crystal	space group	theory	volume-normalized absorption cross section of a small nanosphere in water (400–700 nm) [μm²/μm³]	volume-normalized absorption cross section of a small nanosphere in water (700–1350 nm) [μm²/μm³]
Ca₂MgPd₅Ga₂	P4/mbm	r²SCAN	28	4.6